DFT results

formula, symmetry, case, theory, "closest gold–sulfur distance, charge state +1 [angstrom]", "closest gold–zinc distance, charge state -1 [angstrom]"
Zn4SeS3, No. 215, "gold in an interstitial position, ordered phase of the alloy", HSE06, 2.27, 2.42